First-principles data

Q: What does rev-vdW-DF2 give for a single W atom adsorbed on a free-standing 2H-WSe<sub>2</sub> monolayer at +4% biaxial strain (remark: the adatom has sunk in, nearly as a split interstitial; the same atoms are lower as another defect; not checked against measurements)?
A: The formation energy of the neutral defect relative to bulk bcc W is 5.13 eV, the neutral-state formation energy at the W-rich chemical potential limit is 5.13 eV and the neutral-state formation energy at the Se-rich chemical potential limit is 6.49 eV.